{"formula": "gas-phase abstraction Ru(Me-amd)2(CO)2 + CH3 → Ru(CH3NC(CH2)NCH3)(Me-amd)(CO)2 + CH4", "case": "Me-amd: N,N'-dimethylacetamidinate", "xc": "transition-state theory with Eckart tunneling on PW6B95-D3(BJ)//ωB97X-D3(BJ)", "remark": "not checked against measurements", "log10 of the rate constant in cm³ molecule⁻¹ s⁻¹ (100 °C, high-pressure limit)": -17.0, "log10 of the rate constant in cm³ molecule⁻¹ s⁻¹ (200 °C, high-pressure limit)": -16.3, "log10 of the rate constant in cm³ molecule⁻¹ s⁻¹ (300 °C, high-pressure limit)": -15.8, "log10 of the rate constant in cm³ molecule⁻¹ s⁻¹ (400 °C, high-pressure limit)": -15.4}